DFT results

1. BaSrPb2O6 (Pmma), Pmma order with 67% unlike pairs: PBEsol+D3(BJ) calculated E_gap 0.3 eV
2. Cs3ScCl6 (Fm-3m): B3LYP calculated E_gap 6.0 eV
3. rock-salt LiBr, at 15 GPa: GW (G0W0@PBE) calculated E_gap 7.8 eV [measured: LiBr (NaCl structure, Fm-3m) at ambient pressure: band gap 7.95 eV]
4. NbSTe (R3m), on the lattice of ReSTe: rVV10 calculated E_gap 0.0 eV
5. LaAsO3 (P21/m): HSE06 calculated E_gap 3.9 eV
6. KMnH3 (Pm-3m), on the lattice of RbMnH3: PBE0 calculated E_gap 4.1 eV
7. AlNbO4 (P-1): HSE06@PBE calculated E_gap 4.7 eV
8. wurtzite BP, at 2.5 GPa: GFN1-xTB (tight binding) calculated E_gap 2.6 eV [measured: BP (F-43m) at ambient pressure: band gap 2.0 eV (298 K)]